Compound	Space group	System	Functional	Remark	Result
zinc-blende gallium monoarsenide	F-43m	N(As)–H(i) center	r²SCAN	the host may rearrange around N_As–H_i(-1)	(0/−1) charge transition level above the VBM 0.90 eV
AgCd2InSe4	I-42m	point defect Cd(Ag)	r2SCAN+rVV10 with HSE06 band edges	-	(+1/0) charge transition level above the VBM 1.18 eV; (+1/0) charge transition level below the CBM 0.01 eV